Computed values

1. a-Si3N4 surface bearing 4.3 NH2 groups and 4.3 NH groups per nm², reaction N-H* + BCl3 → N-BCl2* + HCl, 1.16 nm² cell: r2SCAN+rVV10 (remark: its edge-sharing tetrahedra may be unusually reactive; one patch of a glass that a learned potential made; the slab has a lower form) length of the new B-N bond in the product 1.38 Å